{"compound": "gaseous Ru(PhEt)(dmbd)", "system": "PhEt: ethylbenzene, dmbd: 2,3-dimethylbutadiene", "method": "PBE0-D3(BJ)", "d_min(Ru-C), central atom to ligand [Å]": 2.128, "longest Ru–C coordination distance at the Ru center [Å]": 2.216, "IAO atomic charge at the Ru centre [e]": 0.60, "QTAIM charge on the central Ru [e]": 0.64}
{"compound": "transition state in the aqueous cleavage of the Ge-Ge bond of Ge(GeH3)(SiH3)(OH)-GeH3 (a cluster model of SiGe) by HF", "system": "3 further explicit waters, etchant at 1 mol/L, direct path with no adduct; at this point: Ge-F forms, Ge-Ge breaks and 2 H transfers", "method": "ωB97M-V/SMD//B3LYP-D4", "Wiberg bond index of the Ge–Ge bond to the leaving group": 0.04, "partial charge on the central Ge from IAO population analysis [e]": 0.89, "IAO atomic charge on the departing Ge atom [e]": -0.34, "forming-bond Ge–F Wiberg index": 0.56}
{"compound": "amorphous InGaZnO4", "system": "O atom (neighbours Zn at 1.96 Å (which has 4 O), Zn at 2.03 Å (4 O), In at 2.19 Å (6 O), In at 2.23 Å (6 O); 2.58 Å from the defect) at an O vacancy (charge +2; the missing O was bonded to 1 Ga and 2 Zn; nearest metals Zn at 2.2 Å, Ga at 2.5 Å, Zn at 2.8 Å, Ga at 3.1 Å and Ga at 3.5 Å), 1 eV broadening, energy scale calibrated to ZnO's measured peak", "method": "r2SCAN with a full core hole", "remark": "such values missed their lab check; a learned potential made the glass", "rising-edge energy at 0.25 Mb in the O K-edge absorption spectrum [eV]": 531.82, "O K-edge XAS intensity-weighted average energy (IWAE, 528–548 eV) [eV]": 538.51, "O K-edge XANES peak energy (peak 1 of 3) [eV]": 533.6, "O K-edge absorption peak energy (2nd of 3 peaks) [eV]": 538.3, "photon energy at the 3rd of 3 O K-edge absorption maxima [eV]": 542.4}
{"compound": "amorphous oxide with a metal composition of In:Ga:Zn = 4:1:1", "system": "O atom (bonded to 3 In and 1 Zn at 1.95 to 2.24 Å), pristine structure from quench run 3", "method": "LAK on r2SCAN geometries", "remark": "such values missed their lab check; a learned potential made the glass", "electric quadrupole coupling constant C_Q of the O-17 nucleus [MHz]": 1.71}
{"compound": "alpha-Al2O3", "system": "V_Al center, charge -2, spin 1/2, about C1 symmetry, nucleus: Al with 6 O at 1.83 to 1.95 Å, 1.87 Å from the atom with the most spin", "method": "PBEsol on HSE06 geometries", "aluminum-27 nuclear quadrupole coupling eQV_zz/h [MHz]": -1.81, "atomic spin population (Voronoi partitioning) [electrons]": -0.004}
{"compound": "antipolar orthorhombic (Pbca) HfO2 with Ti on 3.12% of the cation sites", "system": "stress-free, one quasi-random Hf31TiO64 cell", "method": "PBEsol", "remark": "not checked against measurements", "energy relative to the polar orthorhombic Pca2_1 phase [meV per formula unit]": -16.0}
{"compound": "gaseous GeCl2(SMe2)", "system": "name: dichloro(dimethyl sulfide)germanium", "method": "ωB97M-V without VV10//ωB97X-D3(BJ)", "dipole moment μ [D]": 4.99}
{"compound": "α-Ge", "system": "Zn_i center, defect conc. 1E20/cm³, charge 0", "method": "HSE06 (partly with r2SCAN force constants) + T-matrix and Boltzmann transport", "remark": "the same calculation in r2SCAN missed its lab check; from a small supercell, whose images affect the defect strongly", "LTC at 300 K with the defect modelled as massless and altering only the interatomic force constants [W m⁻¹ K⁻¹]": 45.9}
{"compound": "amorphous In-Ga mixed oxide with a molar In-to-Ga ratio of 1:1", "system": "O atom (bonded to 1 In and 2 Ga; 3.06 Å from the defect) at interstitial H (charge -1; as H on metal; nearest metals In at 1.8 Å, Ga at 2.7 Å, In at 2.8 Å, Ga at 2.9 Å and Ga at 3.1 Å)", "method": "LAK on r2SCAN geometries", "remark": "such values missed their lab check; a learned potential made the glass; usually not the lowest form at this charge", "electric quadrupole coupling constant C_Q of the O-17 nucleus [MHz]": 4.80}
{"compound": "formation of WH(SiH3)(CO)5 from W(CO)5 and SiH4 by gas-phase oxidative addition", "method": "ωB97X-D3(BJ)", "Hirshfeld charge of W in the first reactant [e]": 0.13, "reacting Si-H bond distance in reactant 2 [Å]": 1.48, "Si-H Mayer BO (reacting bond, reactant 2)": 0.96, "q_Hirshfeld(Si) in reactant 2 [e]": 0.29}
{"compound": "hexagonal GaN", "system": "As_N center, electrically neutral", "method": "PBEsol (partly with r2SCAN force constants) + T-matrix", "remark": "not checked against measurements", "phonon-scattering resonance frequency f_res [THz]": 3.1}
{"compound": "amorphous oxide with a metal composition of In:Ga:Zn = 2:1:1", "system": "Ga atom (bonded to 4 O; 2.61 Å from the defect) at interstitial H (charge +1; as a hydroxyl; nearest metals In at 2.6 Å, Ga at 2.6 Å, In at 2.7 Å, Ga at 2.8 Å and In at 2.8 Å)", "method": "r2SCAN", "remark": "not checked against measurements; a learned potential made the glass; without the cell's charged background, about 0.2 eV higher per unit of positive charge; with the core hole its sign may differ", "Ga 1s BE shift (initial state only) vs. mean Ga BE of the defect-free film [eV]": 0.46, "initial-state chemical shift of the Ga 1s XPS binding energy from the same atom's defect-free value [eV]": 0.13}
{"compound": "interstitial F in amorphous In-Zn oxide (In:Zn = 5:1)", "system": "at a site where it rests at charge -1 as a fluoride ion, with F bonded to In at 2.29 Å, Zn at 2.30 Å, In at 2.35 Å, In at 2.65 Å, Fermi level at the conduction band minimum, against ½F2", "method": "r2SCAN", "remark": "a learned potential made the glass; not checked against measurements; one site in one model", "E_f (q = -1) [eV]": -3.09}
{"compound": "c-BAs", "system": "Na_i center, defect charge of +1", "method": "r2SCAN", "separation between the sodium atom and each of its 4 nearest boron atoms [Å]": 2.19, "force constant k of the Na–B stretch (4 nearest B atoms) [eV/Å²]": 6.2, "separation between the sodium atom and each of its 6 nearest arsenic atoms [Å]": 2.50, "force constant k of the Na–As stretch (6 nearest As atoms) [eV/Å²]": 5.3}
{"compound": "diamond cubic Si", "system": "(As_Si + V_Si) complex, M_tot = 1 μ_B at q = 0, M_tot = 0 μ_B at q = -1", "method": "HISS", "remark": "the spin is unsure", "mass-weighted lattice relaxation ΔQ between the 0 and -1 charge states [amu^½ Å]": 4.35, "maximum displacement of any atom between the q = 0 and q = -1 geometries [Å]": 0.45}
{"compound": "substitutional Co on the Te site in freestanding 2H-MoTe2 monolayer", "method": "r2SCAN+rVV10 + SOC", "remark": "such values missed their lab check", "(+/0) donor level above the valence band [eV]": -0.01, "(+/0) donor level below the conduction band [eV]": 1.05, "absolute (+1/0) transition level (vacuum level = 0) [eV]": -4.96, "(0/−) acceptor level above the valence band [eV]": 0.83, "(0/−) acceptor level below the conduction band [eV]": 0.21, "absolute (0/-1) transition level (vacuum level = 0) [eV]": -4.12}
{"compound": "(101) face of alpha-cristobalite SiO2 carrying 4.9 hydroxyls per square nanometre as single silanols", "system": "C atom (in C16H36MgN4; bonded to 3 H and C; C-C 1.50 Å; one of 2 alike) of reacted bis(N,N'-diisopropylacetamidinato)magnesium (turned into C16H36MgN4 (with H2 from the slab, on O)), θ = 0.61 nm⁻²", "method": "PBEsol ΔSCF on r2SCAN+rVV10 geometries", "remark": "its lab check passed, but had no case like this; other products may be lower", "C 1s core-level binding energy (CLBE, from the surface's pre-adsorption vacuum level, aligned to one measured peak) [eV]": 291.50}
{"compound": "CH3 adsorbed on N/Ti-terminated TiN(100)", "method": "detailed balance with unit sticking on RPBE//rev-vdW-DF2", "remark": "the same calculation in rev-vdW-DF2 missed its lab check on binding energies", "desorption rate constant at 200 °C, log10(k/s⁻¹)": 0.9, "desorption rate constant at 300 °C, log10(k/s⁻¹)": 3.4, "desorption rate constant at 400 °C, log10(k/s⁻¹)": 5.2}
{"compound": "the gas-phase reaction Mo(CH2CHCHCH2)3 → Mo(CH2CHCHCH2)2 + CH2CHCHCH2", "method": "optB88-vdW//PBE0-D3(BJ)", "remark": "not checked against measurements; a ground state's spin is unsure", "ΔH_rxn at 298 K [kJ mol⁻¹]": 173.4}
{"compound": "electron-attachment-induced cleavage of vapor-phase InCl2I into neutral InCl2 and the atomic iodine anion", "method": "CCSD(T)//ωB97X-D3(BJ)", "remark": "not checked against measurements", "thermodynamic threshold (T = 0 K) [eV]": -0.33}
{"compound": "NiAl", "space_group": "#221", "system": "under uniaxial tension along [111], all other stress components relaxed", "method": "r2SCAN", "remark": "past the first instability in r2SCAN", "frequency of the softest non-translational phonon mode in a small supercell under 15% tensile strain (negative values denote imaginary modes) [THz]": -1.42, "frequency of the softest non-translational phonon mode in a small supercell under 17.5% tensile strain (negative values denote imaginary modes) [THz]": -1.81}
{"compound": "Si dangling bond with three C back bonds near the interface of SiO2 on 4H-SiC{0001} polar faces", "system": "0.8 Å into the 4H-SiC from interface 1, the Si face, (0001), of 4H-SiC against SiO2, total charge 0, reaction: Si-H + NH3 → Si-NH2 + H2", "method": "r2SCAN+rVV10", "remark": "one path at one site in one model; the bonds that change differ from those named; a higher saddle may be missing; not checked against measurements", "Ea,fwd [eV]": 1.82, "reverse barrier [eV]": 1.72}
{"compound": "hcp-Os(0001)/fcc-Ir(111) heterointerface", "system": "listed bottom to top, strain ≤ 0.4%, close-packed rows parallel", "method": "r2SCAN", "remark": "an idealized interface", "net Bader charge per unit area of the lower Os [e/nm²]": 1.6, "net Bader charge of the upper Ir normalised to interface area [e/nm²]": -1.6}
{"compound": "amorphous Ga-Zn mixed oxide with a molar Ga-to-Zn ratio of 1:5", "system": "H atom (of a hydroxyl; nearest O at 0.985 and 1.79 Å; its O has Ga at 1.92 Å (which has 4 O), Zn at 2.01 Å (4 O)) at interstitial H (charge -1; as a hydroxyl; nearest metals Ga at 2.4 Å, Zn at 2.5 Å, Zn at 2.5 Å, Zn at 2.6 Å and Zn at 3.0 Å)", "method": "LAK on r2SCAN geometries", "remark": "such values missed their lab check, which had only other elements; a learned potential made the glass; it may ionize in a larger cell; metals trap two of the electrons, and in HSE06 such forms are almost never as stable as charge +1; includes a lasting rearrangement of the glass", "²H quadrupole coupling constant C_Q [MHz]": 0.228, "ηQ": 0.03}
{"compound": "gas-phase dissociative ionization e⁻ + SiMe2(OSiMe3) → SiMe(OSiMe3) + CH3⁺ + 2 e⁻", "method": "B2GP-PLYP-D3(BJ)//ωB97X-D3(BJ)", "remark": "not checked against measurements", "thermodynamic threshold (T = 0 K) [eV]": 12.08}
{"compound": "polar orthorhombic (Pca21) Hf0.5Zr0.5O2 with Dy on 6.25% of the cation sites and compensating vacancies on 1.56% of the O sites", "system": "zero pressure, one Hf15Zr15Dy2O63 SQS", "method": "r2SCAN+rVV10", "remark": "not checked against measurements", "bulk modulus (Voigt–Reuss–Hill average) [GPa]": 213, "shear modulus (Voigt–Reuss–Hill average) [GPa]": 105}
{"compound": "reaction Ru(PhEt)* + O* → Ru(cyclo[C(CHCH3)CHCHCHCHCH])* + OH* on Ru(10-11)", "system": "PhEt: ethylbenzene", "method": "rev-vdW-DF2", "remark": "this method puts whole depositions too far uphill", "reaction energy with each species adsorbed separately [eV]": -0.25}
{"compound": "Cl⁻ binding to [InCl2(H2O)4]⁺ in water (giving [InCl3(H2O)3] + H2O)", "method": "ωB97M-V/SMD//B3LYP-D4 with no outer waters", "remark": "this method missed its lab check; the method's mean absolute error on like measurements is 8.1 log units", "base-10 logarithm of the binding constant K at 25 °C": 9.3, "standard Gibbs free energy change for the reaction at 25 °C [kJ mol⁻¹]": -53.1}
{"compound": "clean (110) surface of tungsten", "system": "reaction Hf(NEtMe)4 → C12H31HfN4* + H* (by C-H scission; Hf(NEtMe)4 = tetrakis(ethylmethylamido)hafnium) at a full inhibitor layer of acetylacetone (enol) (bound by Hacac → C5H7O2* + ½ H2; 2.7 per nm²), at a gas pressure of 10 Pa, in a 1.48 nm² simulation cell", "method": "transition-state theory on rev-vdW-DF2//r2SCAN+rVV10", "remark": "not checked against measurements; a product has no bond to the surface, and might desorb; with estimated vibrations", "log10 of the reverse rate constant in s⁻¹ at 250 °C": -0.2}
{"compound": "fluorite CaF2", "system": "Ru_i center", "method": "r2SCAN", "shortest Ru–Ca bond length, q = -3 [Å]": 2.32, "shortest Ru–Ca bond length, q = -4 [Å]": 2.28}
{"compound": "Σ41 (540)[001] symmetric tilt grain boundary in CsCl-type IrAl", "method": "r2SCAN + Landauer transport", "remark": "this method missed its lab check on pure metals' clean boundaries; a lower structure may exist; the boundary changed form in its last relaxation; may not be converged", "areal resistance [fΩ m²]": 4.41, "mean electron reflection probability [%]": 57.8, "Landauer–Büttiker conductance per unit area [×10¹⁵ S/m²]": 0.1308}
{"compound": "gaseous HfCl(OiPr)", "system": "name: chloro(isopropoxo)hafnium", "method": "ωB97M-V//ωB97X-D3(BJ)", "remark": "not checked against measurements; the spin-orbit correction may lower a closed shell slightly too much", "adiabatic electron affinity (AEA) [eV]": 0.66}